Simulation summary

compound & symmetry & system & method & lowest static frequency in the superlattice at 300 K by SCPH in a potential corrected to r2SCAN [cm⁻¹] & static frequency of the softest mode that doubles the cell at 300 K by SCPH in a potential corrected to r2SCAN [cm⁻¹] & static frequency of the lowest optical mode at Γ at 300 K by SCPH in a potential corrected to r2SCAN [cm⁻¹] & static frequency of the lowest optical mode at Γ, if it's polar, at 300 K by SCPH in a potential corrected to r2SCAN [cm⁻¹] & anharmonicity σ at 300 K by SCPH in a potential corrected to r2SCAN+rVV10 & volume at 300 K by SCPH in a potential corrected to r2SCAN [Å³ per atom] \\
\hline
RbRhTe$_{2}$ & R$\bar{3}$m & temperature: 300 & self-consistent phonons (a learned potential corrected by r2SCAN+rVV10, on DFT's structure as the potential relaxed it when warm) & 29 & 29 & 65 & 65 & 0.20 & 29.28 \\